{"formula": "Ge(110) surface with each topmost Ge atom bonded to one H atom", "case": "etch step (*Ge)(*GeH)GeCl2 + HCl(g) → (*Ge)GeCl3 + *GeH2 (HCl breaking the Ge-Ge chain bond; once the site has reacted with 1 HCl), lateral cell size: 1.36 nm²", "xc": "HSE06-D3(BJ)//r²SCAN+rVV10 with a ωB97M-V cluster correction", "remark": "not checked against measurements; other bonds change too", "E_rxn (product minus isolated reactants) [eV]": 0.25}
{"formula": "alpha-Al2O3", "case": "Pt_Al, N↑ − N↓ equivalent to 1 μB at q = 0 and 2 μB at q = -1", "xc": "HISS", "generalized coordinate change ΔQ, charge states 0/-1 [amu^½ Å]": 2.27, "maximum ionic displacement between the 0 and -1 charge states [Å]": 0.15}
{"formula": "an intermediate of the gas-phase ligand exchange AlH(C2H5)2 + AlH3 → AlH2(C2H5) + AlH2(C2H5)", "case": "singlet, with both the old and the new bonds", "xc": "ωB97M-V//ωB97X-D3(BJ)", "remark": "not checked against measurements", "298 K enthalpy referenced to the isolated reactants [kJ mol⁻¹]": -116.4}
{"formula": "fluorine interstitial defect in a-In-Ga-O, In/Ga = 3/1", "case": "site where it relaxes to a fluoride ion in the -1 charge state, F coordinated to Ga (1.98 Å) and In (2.24 Å), Fermi level at the CBM, relative to ½F2", "xc": "HSE06 (relaxed in HSE06)", "remark": "a learned potential made the glass; not checked against measurements; one site in one model; includes a lasting rearrangement of the glass", "formation energy in charge state -1 [eV]": -2.63}